| formula | symmetry | method | magnetic moment per atom [μ_B/atom] |
|---|---|---|---|
| CaCu4Zn2 | Pnma | r2SCAN | 0.0 |